Computed values

Q: What does PBEsol with a finer k-mesh on r²SCAN+rVV10 geometries give for a short-circuited TiN(111)/Al0.67Sc0.33N(0001)/TiN(111) capacitor with a wurtzite film and Ti-terminated electrodes (8 cation planes thick, ordered alloy with zigzag chains of the rarer cation, rock-salt TiN strained to fit the film, single domain, with In in place of all the outermost cations at its top interface, polarized away from the top interface) (remark: the same calculation in HSE06 missed its lab check; the electrode is strained by up to 5.6%; an interface reacted)?
A: The electron SBH at the interface on the tail side of the polarization vector is 1.56 eV, the n-type Schottky barrier with polarisation pointing towards the interface is 1.36 eV, the hole barrier height for polarization directed away from the interface is 1.14 eV and the p-type SBH (polarization into the interface) is 1.34 eV.